DFT results

[SevenNet-0 (machine-learned potential)] trigonal Ru₂Rh (P3̄m1), neutral C interstitial defect (Cᵢ), 54-atom cell, Rh-rich growth conditions: defect formation enthalpy ΔH_f = 0.54 eV
[optB88-vdW] tetragonal BaPtGa₃ (I4mm), neutral vacant Pt site (VPt), 25-atom cell, μ_i = μ_i(pure element) (remark: doubtful: it includes the strain energy of another functional's geometry): defect formation enthalpy ΔH_f = 2.32 eV
[LAK] tetragonal ZnAs₂ (I4₁22), neutral As interstitial (Asᵢ), 24-atom cell, As-rich growth conditions (remark: doubtful: it includes the strain energy of another functional's geometry): defect formation enthalpy ΔH_f = 2.92 eV
[PET-OMat-S (machine-learned potential)] tetragonal BaMnIrAs₂ (I4̄m2), neutral Mn antisite on the Ir site (MnIr), 25-atom cell, μ_i = μ_i(pure element) (remark: not the ground state): defect formation enthalpy ΔH_f = 0.26 eV
[HSE06] monoclinic ordered CdS₀.₅Se₀.₅ (Pm), neutral vacant Se site (VSe) (site 2 of 3), 24-atom cell, μ_i = μ_i(pure element) (remark: doubtful: it includes the strain energy of another functional's geometry): defect formation enthalpy ΔH_f = 2.98 eV
[HSE06] triclinic In₃AlAs₂Sb₂ (P1), neutral vacant In site (VIn) (site 1 of 3), 32-atom cell, μ_i = μ_i(pure element) (remark: doubtful: it includes the strain energy of another functional's geometry): defect formation enthalpy ΔH_f = 3.20 eV
[optB88-vdW] Ba3Ti2PbO9 (P-3m1), neutral Pb-on-Ti antisite, 30-atom cell, from the pure elements (remark: doubtful: it includes the strain energy of another functional's geometry): defect formation enthalpy ΔH_f = 9.20 eV
[rSCAN] Ba2Pd4ZnAs3 (P-4m2), neutral As-on-Pd antisite (site 1 of 3), 30-atom cell, from the pure elements (remark: doubtful: it includes the strain energy of another functional's geometry): defect formation enthalpy ΔH_f = 1.33 eV
[r2SCAN] trigonal CsAgSnCl₆ (P312), neutral vacant Cl site (VCl), 27-atom cell, μ_i = μ_i(pure element): defect formation enthalpy ΔH_f = 2.18 eV
[PET-OMat-S (machine-learned potential)] monoclinic RhPt₂Cu₈ (C2/m), neutral vacant Cu site (VCu) (site 1 of 4), 33-atom cell, μ_i = μ_i(pure element): defect formation enthalpy ΔH_f = 1.28 eV
[LDA] ZrSn3S7Te (P3m1), neutral S vacancy (site 3 of 7), 36-atom cell, from the pure elements (remark: doubtful: it includes the strain energy of another functional's geometry): defect formation enthalpy ΔH_f = 1.63 eV
[rMS-RPBEl] orthorhombic Ag₂Cu₃Al₈ (Cmmm), neutral vacant Al site (VAl) (10-fold site), 26-atom cell, μ_i = μ_i(pure element) (remark: doubtful: it includes the strain energy of another functional's geometry): defect formation enthalpy ΔH_f = 1.29 eV
[PBEsol] tetragonal TaIrZn₂ (I4̄m2), neutral Ir antisite on the Zn site (IrZn) (site 2 of 2), 32-atom cell, μ_i = μ_i(pure element): defect formation enthalpy ΔH_f = -0.41 eV
[optB88-vdW] tetragonal VSi₂ (I4/mmm), neutral vacant Si site (Va_Si), 27-atom cell, V-rich growth conditions (remark: doubtful: it includes the strain energy of another functional's geometry): defect formation enthalpy ΔH_f = 2.08 eV
[HSE06] monoclinic Ta₃MoAs₃P (Cm), neutral vacant Ta site (VTa) (site 1 of 3), 24-atom cell, μ_i = μ_i(pure element) (remark: doubtful: it includes the strain energy of another functional's geometry): defect formation enthalpy ΔH_f = 2.70 eV
[PBEsol] Sc2PtSn (P21/m), neutral Pt-on-Sn antisite, 32-atom cell, from the pure elements: defect formation enthalpy ΔH_f = -0.39 eV